First-principles data

1. amorphous InGaZnO4 with a low mass density of 5.24 g cm⁻³, Ga atom (bonded to 4 O; 3.18 Å from the defect) at interstitial H (charge -1; as H on metal; nearest metals Ga at 1.6 Å, Zn at 3.1 Å, Zn at 3.2 Å, Ga at 3.2 Å and Zn at 3.3 Å): LAK on r2SCAN geometries (remark: such values missed their lab check; a learned potential made the glass; usually not the lowest form at this charge; the sign means little, as η is near 1) quadrupole coupling C_Q of ⁷¹Ga 20.0 MHz